Simulation summary

crystal & space group & case & theory & result \\
\hline
CsCl-type plutonium selenide & - & - & r²SCAN & near-Fermi-level density of states (DOS, window half-width ≈ 0.2 eV) 0.768 states/eV per atom; mean Fermi velocity ⟨v_F⟩ 2.200 10⁵ m/s; spin polarisation in the vicinity of the Fermi level 98.89 %; isotropic shear modulus μ (Hill approximation) 38.22 GPa; E_Hill 98.80 GPa; stiffness matrix element C11 123.8 GPa \\
ordered EuMg₀.₅Zn₀.₅Al₃ & C222 & - & HSE & near-Fermi-level density of states (DOS, window half-width ≈ 0.2 eV) 0.219 states/eV per atom; spin polarisation in the vicinity of the Fermi level -0.81 %; max. atomic spin moment m_s 6.985 μB \\
Pt2 Rh1 Ru5 & P3m1 & +1.5% uniaxial strain along [11-20] & optB88-vdW & near-Fermi-level density of states (DOS, window half-width ≈ 0.2 eV) 1.054 states/eV per atom \\
F6 Ti1 Y1 & Fm-3m & -0.5% biaxial strain in the (110) plane & WC & near-Fermi-level density of states (DOS, window half-width ≈ 0.2 eV) 0.878 states/eV per atom; spin polarisation in the vicinity of the Fermi level 100 %; max. atomic spin moment m_s 0.883 μB \\
Al2 Co4 Ta1 W1 & P4/mmm & - & PBEsol+SOC & near-Fermi-level density of states (DOS, window half-width ≈ 0.2 eV) 0.784 states/eV per atom; max. atomic spin moment m_s 0.922 μB; largest absolute orbital contribution to an atom's magnetic moment 0.061 μB \\
Ta2V3N5 & P-6m2 & - & mTASK & near-Fermi-level density of states (DOS, window half-width ≈ 0.2 eV) 0.061 states/eV per atom \\
Bi1 O6 Pb2 Ta1 & P4/mmm & at 4 GPa & MS2 & near-Fermi-level density of states (DOS, window half-width ≈ 0.2 eV) 0.198 states/eV per atom \\
Ca1 Ga2 & R-3m & - & AM05 & near-Fermi-level density of states (DOS, window half-width ≈ 0.2 eV) 0.567 states/eV per atom; mean Fermi velocity ⟨v_F⟩ 6.392 10⁵ m/s \\
S4 Sn3 Te2 & P3m1 & on the lattice of Zr3S4Te2 & MS2 & near-Fermi-level density of states (DOS, window half-width ≈ 0.2 eV) 0.248 states/eV per atom \\
C1 In1 Yb3 & Pm-3m & - & SCAN & near-Fermi-level density of states (DOS, window half-width ≈ 0.2 eV) 1.443 states/eV per atom \\
SnTiS2Se2 & P-1 & - & r2SCAN+D3(BJ) & near-Fermi-level density of states (DOS, window half-width ≈ 0.2 eV) 0.202 states/eV per atom \\
titanium(IV) telluride & P6₃mc & - & LDA & near-Fermi-level density of states (DOS, window half-width ≈ 0.2 eV) 0.534 states/eV per atom \\
Cd1 Ge1 Mg2 S4 & Cm & +1% biaxial strain in the (001) plane & rev-vdW-DF2 & near-Fermi-level density of states (DOS, window half-width ≈ 0.2 eV) 0.019 states/eV per atom; strain energy 1.565 meV atom⁻¹; average in-plane stress (tensile positive) 1.438 GPa \\
Fe3Pd3Pt2 & Pmmm & - & GGA-PBEsol & near-Fermi-level density of states (DOS, window half-width ≈ 0.2 eV) 0.786 states/eV per atom; spin polarisation in the vicinity of the Fermi level -47.00 %; max. atomic spin moment m_s 3.166 μB; E_MCA (positive: easy axis, negative: easy plane) 0.420 meV atom⁻¹; MAE per unit volume (positive for easy-axis anisotropy) 4.912 MJ/m³; m_L (most magnetic element) 0.077 μB \\
Cd2 La1 Ni1 & Cmcm & +1.5% uniaxial strain along [010], other dimensions held & GGA-PBEsol & near-Fermi-level density of states (DOS, window half-width ≈ 0.2 eV) 0.491 states/eV per atom; strain energy 1.597 meV atom⁻¹; applied uniaxial stress (σ > 0 for tension) 1.891 GPa \\
B2 Bi5 Ga2 In1 & R3m & +3.6% biaxial strain in the (0001) plane, other dimensions held & GGA-PBEsol & near-Fermi-level density of states (DOS, window half-width ≈ 0.2 eV) 0.213 states/eV per atom; average in-plane stress (tensile positive) 3.261 GPa \\